Relaxed structures from a DFT study of Ca on Ga's site at the threading edge (a-type) dislocation in GaN (P63mc)

They can include metastable forms and reference structures, such as a clean host or a free molecule. Learned potentials proposed many of the starting structures, and made any amorphous part.

The defect in the dipole's cell (CaGa339N340, charge -1), relaxed in r2SCAN:
680
Lattice="27.1075 0 -0.0001 1.6682 27.6389 -0.0003 0 0 10.3674" pbc="T T T"
Ga 19.397 0.231 0.002
Ga 26.165 0.323 0.008
Ga 16.02 0.372 -0.001
Ga 2.468 0.501 0.004
Ga 12.628 0.562 -0.001
Ga 5.877 0.676 0.002
Ga 9.245 0.705 0.001
Ga 21.107 2.907 -0.001
Ga 24.43 2.933 0
Ga 0.689 3.061 0.003
Ga 4.104 3.253 0.002
Ga 7.569 3.456 0.001
Ga 24.303 8.39 0
Ga 27.422 8.487 0.002
Ga 3.36 8.687 0.003
Ga 25.797 11.207 0
Ga 1.707 11.401 0
Ga 1.583 17.114 0.001
Ga 4.595 17.324 0.001
Ga 7.67 17.412 0.001
Ga 10.756 17.393 0
Ga 21.459 19.588 0.007
Ga 27.048 19.819 0.005
Ga 6.075 20.147 0.002
Ga 12.358 20.129 -0.001
Ga 9.219 20.177 0.001
Ga 20.68 22.468 0.011
Ga 28.101 22.628 0.007
Ga 4.322 22.818 0.003
Ga 7.592 22.903 0.001
Ga 10.843 22.902 -0.001
Ga 22.744 25.126 0.003
Ga 26.152 25.199 0.008
Ga 2.497 25.394 0.002
Ga 5.888 25.563 0.001
Ga 9.223 25.63 0
Ga 24.202 19.087 0.13
N 21.167 8.39 1.948
N 24.304 8.395 1.948
N 18.043 8.475 1.947
N 27.423 8.498 1.948
N 14.96 8.635 1.945
N 3.361 8.707 1.944
N 11.958 8.849 1.932
N 6.198 9.114 1.901
N 9.144 9.221 1.885
N 19.667 11.221 1.938
N 22.728 11.158 1.938
N 25.788 11.223 1.939
N 1.691 11.424 1.94
N 16.645 11.394 1.94
N 13.654 11.597 1.937
N 4.622 11.748 1.929
N 7.655 11.926 1.921
N 10.718 11.86 1.921
N 24.249 13.94 1.926
N 21.218 13.951 1.926
N 27.245 14.136 1.934
N 18.231 14.153 1.934
N 3.094 14.435 1.937
N 15.244 14.359 1.937
N 6.125 14.623 1.934
N 12.261 14.564 1.934
N 9.207 14.662 1.934
N 22.745 16.644 1.901
N 25.715 16.816 1.923
N 19.809 16.897 1.923
N 1.55 17.145 1.94
N 16.83 17.122 1.935
N 4.582 17.339 1.941
N 13.82 17.297 1.939
N 7.666 17.42 1.941
N 10.759 17.404 1.941
N 24.164 19.496 1.893
N 21.458 19.649 1.92
N 27.003 19.847 1.946
N 18.505 19.865 1.925
N 2.951 20.037 1.941
N 15.459 20.022 1.939
N 6.072 20.146 1.947
N 12.356 20.132 1.945
N 9.218 20.177 1.947
N 19.402 0.194 1.971
N 22.76 0.166 1.968
N 16.019 0.343 1.964
N 26.157 0.281 1.972
N 2.467 0.468 1.968
N 12.628 0.532 1.965
N 5.876 0.654 1.971
N 9.243 0.685 1.97
N 21.107 2.888 1.963
N 24.428 2.91 1.965
N 0.688 3.029 1.967
N 17.786 2.958 1.963
N 14.429 3.107 1.962
N 4.104 3.221 1.97
N 11.024 3.303 1.968
N 7.567 3.447 1.982
N 19.505 5.647 1.957
N 22.76 5.617 1.958
N 26.033 5.668 1.961
N 2.248 5.809 1.966
N 16.237 5.751 1.958
N 12.925 5.921 1.961
N 5.659 6.074 1.977
N 9.511 6.201 1.971
N 20.747 22.446 1.964
N 28.048 22.608 1.974
N 17.373 22.656 1.954
N 4.304 22.796 1.96
N 14.093 22.809 1.953
N 7.587 22.888 1.957
N 10.841 22.891 1.955
N 22.709 25.059 1.985
N 26.162 25.143 1.983
N 19.273 25.219 1.963
N 2.502 25.362 1.965
N 15.885 25.414 1.959
N 5.888 25.537 1.964
N 9.222 25.611 1.963
N 12.54 25.565 1.961
N 24.437 22.302 2.164
Ga 19.434 2.039 2.594
Ga 22.768 2.011 2.593
Ga 26.131 2.119 2.595
Ga 16.077 2.181 2.592
Ga 2.428 2.303 2.598
Ga 12.688 2.373 2.594
Ga 5.864 2.506 2.601
Ga 9.273 2.544 2.598
Ga 21.125 4.728 2.592
Ga 24.405 4.748 2.593
Ga 17.847 4.798 2.591
Ga 0.616 4.861 2.596
Ga 14.538 4.942 2.59
Ga 4 5.051 2.602
Ga 11.149 5.143 2.594
Ga 7.534 5.303 2.639
Ga 19.579 7.486 2.592
Ga 22.738 7.455 2.593
Ga 25.898 7.504 2.595
Ga 1.919 7.632 2.598
Ga 16.444 7.588 2.592
Ga 13.361 7.741 2.591
Ga 4.959 7.841 2.601
Ga 10.376 7.948 2.59
Ga 21.181 10.224 2.591
Ga 24.277 10.227 2.592
Ga 18.106 10.314 2.591
Ga 27.353 10.332 2.594
Ga 3.263 10.546 2.593
Ga 15.08 10.479 2.59
Ga 12.092 10.685 2.586
Ga 6.183 10.917 2.593
Ga 9.175 10.998 2.587
Ga 19.672 13.05 2.587
Ga 22.731 12.98 2.587
Ga 25.797 13.049 2.589
Ga 16.676 13.238 2.586
Ga 1.701 13.261 2.591
Ga 13.689 13.439 2.586
Ga 4.658 13.566 2.592
Ga 7.675 13.725 2.591
Ga 10.711 13.666 2.59
Ga 24.272 15.749 2.581
Ga 21.213 15.765 2.579
Ga 18.253 15.997 2.58
Ga 27.275 15.967 2.588
Ga 15.272 16.204 2.585
Ga 3.118 16.27 2.591
Ga 6.142 16.444 2.593
Ga 12.263 16.39 2.59
Ga 9.209 16.48 2.592
Ga 22.769 18.44 2.564
Ga 25.676 18.65 2.588
Ga 19.911 18.743 2.565
Ga 1.479 18.995 2.59
Ga 16.935 18.968 2.582
Ga 13.879 19.133 2.587
Ga 4.535 19.172 2.591
Ga 7.651 19.249 2.591
Ga 10.776 19.234 2.59
Ga 22.433 21.358 2.613
Ga 26.329 21.621 2.559
Ga 18.98 21.664 2.57
Ga 15.687 21.848 2.579
Ga 2.671 21.856 2.576
Ga 5.967 21.976 2.588
Ga 9.213 22.009 2.589
Ga 12.445 21.964 2.586
Ga 24.448 24.154 2.609
Ga 20.95 24.276 2.581
Ga 27.93 24.435 2.582
Ga 17.532 24.484 2.583
Ga 4.228 24.627 2.589
Ga 14.179 24.643 2.586
Ga 7.567 24.724 2.59
Ga 10.87 24.728 2.589
Ga 22.747 26.917 2.596
Ga 26.141 26.995 2.585
Ga 19.348 27.058 2.591
Ga 2.458 27.194 2.593
Ga 15.953 27.249 2.59
Ga 5.869 27.377 2.594
Ga 12.575 27.409 2.591
Ga 9.231 27.456 2.593
Ga 7.703 8.418 2.719
N 17.851 4.813 4.549
N 14.547 4.96 4.55
N 19.582 7.486 4.539
N 22.738 7.459 4.54
N 25.894 7.508 4.54
N 1.907 7.63 4.537
N 16.456 7.581 4.536
N 13.387 7.725 4.53
N 4.936 7.822 4.53
N 10.419 7.919 4.517
N 7.716 8.131 4.519
N 21.18 10.214 4.533
N 24.281 10.22 4.534
N 18.101 10.297 4.532
N 27.362 10.319 4.534
N 3.276 10.528 4.532
N 15.076 10.456 4.531
N 12.088 10.664 4.525
N 6.204 10.869 4.513
N 9.166 10.96 4.503
N 19.662 13.029 4.524
N 22.734 12.966 4.524
N 25.813 13.032 4.526
N 1.72 13.243 4.53
N 16.661 13.21 4.528
N 13.675 13.415 4.529
N 4.679 13.539 4.525
N 10.7 13.643 4.521
N 7.68 13.702 4.52
N 21.205 15.737 4.508
N 24.286 15.726 4.509
N 18.235 15.959 4.52
N 27.288 15.952 4.524
N 3.135 16.245 4.53
N 15.258 16.178 4.529
N 6.152 16.425 4.53
N 12.252 16.37 4.53
N 9.207 16.464 4.53
N 22.771 18.387 4.473
N 25.68 18.638 4.511
N 19.872 18.677 4.496
N 16.922 18.94 4.528
N 1.492 18.966 4.532
N 13.872 19.117 4.535
N 4.544 19.156 4.537
N 7.653 19.24 4.538
N 10.773 19.224 4.537
N 22.175 21.276 4.544
N 18.933 21.663 4.538
N 15.676 21.85 4.542
N 2.72 21.862 4.541
N 5.98 21.982 4.547
N 9.217 22.015 4.546
N 12.443 21.968 4.544
N 22.771 2.046 4.558
N 19.435 2.063 4.558
N 16.077 2.209 4.554
N 26.14 2.169 4.556
N 2.435 2.346 4.561
N 12.687 2.403 4.558
N 5.87 2.535 4.569
N 9.272 2.567 4.568
N 21.126 4.746 4.55
N 24.406 4.772 4.551
N 0.615 4.893 4.553
N 4.002 5.084 4.563
N 11.155 5.167 4.558
N 7.553 5.318 4.593
N 26.52 21.646 4.557
N 20.95 24.303 4.559
N 24.519 24.291 4.608
N 17.529 24.51 4.55
N 27.967 24.495 4.554
N 4.243 24.658 4.554
N 7.574 24.744 4.553
N 10.871 24.745 4.552
N 14.177 24.664 4.55
N 22.753 26.945 4.569
N 19.347 27.088 4.557
N 26.164 27.078 4.553
N 2.474 27.247 4.558
N 15.95 27.281 4.554
N 5.878 27.411 4.559
N 12.573 27.435 4.557
N 9.235 27.481 4.559
Ga 21.436 19.592 5.111
Ga 20.734 22.435 5.128
Ga 19.411 0.208 5.184
Ga 22.768 0.193 5.19
Ga 26.169 0.33 5.187
Ga 16.025 0.367 5.182
Ga 2.471 0.505 5.187
Ga 12.63 0.56 5.182
Ga 5.878 0.676 5.185
Ga 9.245 0.704 5.184
Ga 21.109 2.905 5.183
Ga 24.429 2.933 5.185
Ga 17.791 2.974 5.181
Ga 0.69 3.063 5.185
Ga 14.434 3.13 5.18
Ga 4.105 3.255 5.185
Ga 11.025 3.335 5.18
Ga 7.569 3.457 5.184
Ga 22.759 5.626 5.182
Ga 19.508 5.653 5.18
Ga 26.029 5.681 5.182
Ga 2.242 5.824 5.179
Ga 16.245 5.756 5.176
Ga 12.934 5.928 5.17
Ga 5.661 6.093 5.175
Ga 9.501 6.237 5.165
Ga 21.167 8.386 5.182
Ga 24.303 8.391 5.183
Ga 18.045 8.465 5.181
Ga 27.421 8.49 5.185
Ga 14.969 8.616 5.18
Ga 3.358 8.691 5.186
Ga 11.972 8.825 5.177
Ga 6.239 9.059 5.17
Ga 9.129 9.167 5.158
Ga 22.728 11.149 5.182
Ga 19.661 11.207 5.181
Ga 25.796 11.213 5.184
Ga 1.703 11.41 5.183
Ga 16.638 11.372 5.179
Ga 13.649 11.573 5.178
Ga 4.647 11.721 5.179
Ga 10.706 11.832 5.176
Ga 7.662 11.902 5.177
Ga 21.212 13.936 5.177
Ga 24.258 13.929 5.18
Ga 18.218 14.128 5.175
Ga 27.26 14.126 5.181
Ga 15.233 14.335 5.177
Ga 3.116 14.417 5.182
Ga 12.249 14.543 5.18
Ga 6.137 14.608 5.182
Ga 9.205 14.647 5.181
Ga 22.745 16.625 5.171
Ga 25.719 16.81 5.18
Ga 19.796 16.868 5.165
Ga 1.564 17.133 5.183
Ga 16.824 17.098 5.175
Ga 4.589 17.327 5.185
Ga 13.814 17.28 5.181
Ga 7.667 17.412 5.184
Ga 10.755 17.393 5.183
Ga 18.519 19.842 5.169
Ga 27.006 19.842 5.189
Ga 2.947 20.034 5.189
Ga 15.465 20.012 5.177
Ga 6.069 20.146 5.185
Ga 12.357 20.128 5.182
Ga 9.216 20.177 5.184
Ga 17.37 22.668 5.162
Ga 28.137 22.659 5.181
Ga 4.316 22.818 5.181
Ga 14.094 22.82 5.177
Ga 7.589 22.902 5.183
Ga 10.842 22.902 5.181
Ga 22.734 25.067 5.202
Ga 19.29 25.238 5.182
Ga 26.224 25.251 5.2
Ga 2.514 25.407 5.188
Ga 15.892 25.439 5.18
Ga 5.89 25.564 5.185
Ga 9.223 25.63 5.184
Ga 12.542 25.585 5.181
Ga 24.134 19.356 5.306
Ga 24.975 22.565 5.367
N 21.377 19.531 7.048
N 19.405 0.189 7.15
N 16.019 0.343 7.147
N 12.627 0.534 7.148
N 21.106 2.889 7.147
N 24.429 2.913 7.149
N 0.695 3.04 7.149
N 17.787 2.957 7.145
N 14.429 3.107 7.146
N 19.505 5.647 7.141
N 22.759 5.618 7.141
N 26.034 5.671 7.144
N 2.251 5.814 7.149
N 16.238 5.75 7.141
N 12.925 5.921 7.144
N 21.167 8.39 7.131
N 24.304 8.396 7.132
N 18.042 8.474 7.13
N 27.423 8.499 7.132
N 14.96 8.633 7.128
N 3.362 8.709 7.127
N 11.958 8.849 7.115
N 6.199 9.115 7.085
N 9.144 9.22 7.069
N 19.667 11.219 7.121
N 22.728 11.159 7.121
N 25.787 11.225 7.123
N 1.69 11.426 7.123
N 16.643 11.39 7.123
N 13.654 11.595 7.12
N 4.622 11.748 7.112
N 7.655 11.926 7.104
N 10.718 11.859 7.105
N 21.217 13.949 7.108
N 24.249 13.944 7.11
N 18.225 14.142 7.116
N 27.243 14.142 7.116
N 3.096 14.434 7.12
N 15.242 14.356 7.121
N 6.126 14.622 7.118
N 12.26 14.563 7.118
N 9.207 14.661 7.117
N 22.743 16.645 7.087
N 25.711 16.836 7.105
N 19.789 16.867 7.103
N 1.557 17.142 7.12
N 16.823 17.115 7.118
N 4.585 17.336 7.124
N 13.817 17.296 7.122
N 7.667 17.419 7.125
N 10.758 17.403 7.124
N 24.144 19.567 7.129
N 27.042 19.844 7.108
N 18.48 19.856 7.114
N 2.968 20.039 7.128
N 15.445 20.023 7.122
N 6.079 20.147 7.13
N 12.351 20.133 7.128
N 9.219 20.178 7.13
N 20.608 22.462 7.105
N 28.179 22.647 7.129
N 17.323 22.669 7.124
N 4.339 22.805 7.137
N 14.079 22.813 7.134
N 7.597 22.891 7.138
N 10.84 22.893 7.137
N 19.27 25.219 7.148
N 2.529 25.384 7.15
N 15.88 25.419 7.142
N 5.897 25.544 7.147
N 9.224 25.613 7.146
N 12.539 25.568 7.144
N 22.766 0.168 7.158
N 26.178 0.311 7.151
N 2.475 0.478 7.151
N 5.879 0.657 7.154
N 9.243 0.687 7.154
N 4.107 3.226 7.154
N 11.024 3.304 7.151
N 7.568 3.448 7.165
N 5.661 6.076 7.161
N 9.511 6.201 7.154
N 24.925 22.498 7.23
N 22.716 25.04 7.161
N 26.249 25.235 7.152
Ga 22.784 18.441 7.729
Ga 25.67 18.683 7.742
Ga 19.434 2.038 7.776
Ga 22.767 2.016 7.779
Ga 26.141 2.138 7.782
Ga 16.077 2.181 7.775
Ga 2.433 2.31 7.783
Ga 12.687 2.374 7.777
Ga 5.866 2.509 7.785
Ga 9.273 2.545 7.782
Ga 21.124 4.729 7.776
Ga 17.847 4.797 7.774
Ga 24.405 4.751 7.778
Ga 0.619 4.868 7.78
Ga 14.538 4.942 7.773
Ga 4.002 5.055 7.786
Ga 11.149 5.143 7.778
Ga 7.535 5.304 7.822
Ga 19.579 7.486 7.776
Ga 22.738 7.456 7.777
Ga 25.898 7.505 7.779
Ga 1.92 7.635 7.782
Ga 16.444 7.587 7.775
Ga 13.361 7.74 7.775
Ga 4.959 7.843 7.784
Ga 10.377 7.948 7.774
Ga 21.181 10.224 7.774
Ga 24.277 10.228 7.776
Ga 18.105 10.312 7.775
Ga 27.353 10.334 7.777
Ga 3.262 10.547 7.776
Ga 15.078 10.476 7.773
Ga 12.092 10.684 7.77
Ga 6.184 10.916 7.776
Ga 9.175 10.998 7.771
Ga 19.672 13.047 7.77
Ga 22.732 12.982 7.769
Ga 25.798 13.051 7.771
Ga 16.671 13.232 7.77
Ga 1.699 13.264 7.772
Ga 13.687 13.437 7.77
Ga 4.659 13.565 7.776
Ga 7.675 13.724 7.775
Ga 10.711 13.665 7.774
Ga 21.212 15.76 7.759
Ga 24.276 15.755 7.76
Ga 18.237 15.977 7.766
Ga 27.272 15.975 7.762
Ga 15.265 16.2 7.769
Ga 3.122 16.265 7.775
Ga 6.144 16.442 7.777
Ga 12.26 16.388 7.773
Ga 9.209 16.479 7.775
Ga 19.846 18.683 7.764
Ga 1.499 18.983 7.778
Ga 16.909 18.96 7.766
Ga 13.869 19.131 7.771
Ga 4.547 19.168 7.777
Ga 7.654 19.248 7.775
Ga 10.774 19.233 7.774
Ga 21.83 21.189 7.826
Ga 26.597 21.64 7.795
Ga 18.86 21.67 7.759
Ga 15.657 21.85 7.764
Ga 2.737 21.863 7.779
Ga 5.985 21.977 7.773
Ga 9.217 22.01 7.772
Ga 12.438 21.965 7.769
Ga 20.94 24.279 7.774
Ga 24.552 24.296 7.798
Ga 17.521 24.492 7.767
Ga 27.971 24.46 7.781
Ga 4.244 24.634 7.775
Ga 14.175 24.646 7.77
Ga 7.572 24.726 7.774
Ga 10.87 24.729 7.773
Ga 22.746 26.914 7.781
Ga 26.175 27.045 7.796
Ga 19.347 27.06 7.773
Ga 2.471 27.211 7.781
Ga 15.95 27.253 7.773
Ga 5.874 27.382 7.778
Ga 12.575 27.411 7.774
Ga 9.233 27.458 7.777
Ga 7.703 8.417 7.903
N 22.742 18.364 9.643
N 19.426 2.08 9.74
N 22.771 2.052 9.742
N 16.074 2.213 9.738
N 26.143 2.168 9.744
N 2.435 2.344 9.746
N 12.686 2.405 9.742
N 21.125 4.748 9.734
N 17.848 4.819 9.732
N 24.406 4.773 9.735
N 0.616 4.892 9.738
N 14.545 4.962 9.733
N 4.002 5.083 9.748
N 11.154 5.167 9.742
N 19.582 7.487 9.723
N 22.737 7.459 9.724
N 25.894 7.507 9.724
N 1.909 7.628 9.721
N 16.454 7.583 9.72
N 13.387 7.726 9.714
N 4.938 7.82 9.713
N 10.42 7.919 9.701
N 7.718 8.129 9.703
N 21.179 10.213 9.716
N 24.281 10.217 9.717
N 18.1 10.297 9.716
N 27.363 10.316 9.717
N 3.28 10.522 9.715
N 15.076 10.457 9.715
N 12.089 10.665 9.709
N 6.207 10.866 9.696
N 9.168 10.96 9.686
N 19.659 13.025 9.707
N 22.732 12.962 9.707
N 25.815 13.025 9.708
N 1.731 13.229 9.712
N 16.661 13.211 9.712
N 13.675 13.415 9.713
N 4.686 13.533 9.709
N 10.701 13.643 9.705
N 7.683 13.701 9.704
N 21.192 15.725 9.688
N 24.288 15.716 9.693
N 27.319 15.917 9.699
N 18.235 15.961 9.706
N 3.151 16.23 9.714
N 15.258 16.178 9.713
N 6.158 16.423 9.714
N 12.253 16.37 9.714
N 9.209 16.464 9.714
N 25.756 18.565 9.666
N 19.888 18.687 9.696
N 1.529 18.929 9.718
N 16.923 18.94 9.712
N 13.872 19.117 9.719
N 4.558 19.152 9.721
N 7.659 19.24 9.722
N 10.775 19.224 9.721
N 22.064 21.297 9.683
N 26.664 21.554 9.718
N 18.907 21.673 9.726
N 2.747 21.865 9.741
N 15.669 21.851 9.728
N 5.989 21.983 9.733
N 9.219 22.015 9.73
N 12.442 21.968 9.729
N 20.939 24.316 9.743
N 17.522 24.513 9.734
N 24.463 24.454 9.717
N 27.952 24.482 9.748
N 4.243 24.659 9.74
N 7.574 24.745 9.737
N 10.871 24.745 9.736
N 14.175 24.664 9.734
N 22.722 26.998 9.748
N 19.338 27.099 9.74
N 2.473 27.243 9.745
N 15.946 27.284 9.738
N 5.879 27.412 9.744
N 12.572 27.436 9.741
N 9.235 27.481 9.743
N 5.87 2.535 9.753
N 9.272 2.567 9.752
N 7.553 5.318 9.777
N 26.174 27.079 9.759
Ca 24.379 22.178 10.13
Ga 9.499 6.238 10.349
Ga 9.13 9.167 10.341
Ga 22.767 0.193 10.364
Ga 17.786 2.982 10.365
Ga 14.431 3.132 10.364
Ga 11.024 3.335 10.364
Ga 22.759 5.626 10.365
Ga 19.507 5.654 10.364
Ga 26.03 5.68 10.365
Ga 2.242 5.823 10.363
Ga 16.243 5.759 10.36
Ga 12.933 5.929 10.353
Ga 5.662 6.091 10.358
Ga 21.166 8.385 10.366
Ga 18.044 8.465 10.365
Ga 14.968 8.617 10.364
Ga 11.972 8.825 10.361
Ga 6.24 9.057 10.354
Ga 22.728 11.145 10.365
Ga 19.66 11.205 10.365
Ga 16.638 11.373 10.363
Ga 13.65 11.574 10.362
Ga 4.649 11.717 10.363
Ga 10.706 11.832 10.36
Ga 7.663 11.902 10.361
Ga 21.207 13.927 10.362
Ga 24.259 13.917 10.363
Ga 18.218 14.129 10.361
Ga 27.272 14.102 10.366
Ga 15.233 14.335 10.362
Ga 3.122 14.407 10.366
Ga 12.25 14.543 10.364
Ga 6.139 14.606 10.366
Ga 9.206 14.647 10.365
Ga 22.73 16.592 10.353
Ga 25.759 16.747 10.362
Ga 19.795 16.871 10.357
Ga 16.823 17.098 10.36
Ga 13.814 17.279 10.365
Ga 18.519 19.845 10.357
Ga 2.958 20.033 10.365
Ga 15.465 20.012 10.364
Ga 17.357 22.674 10.365
Ga 14.091 22.821 10.364
Ga 19.282 25.25 10.364
Ga 15.888 25.441 10.365
Ga 12.541 25.586 10.366
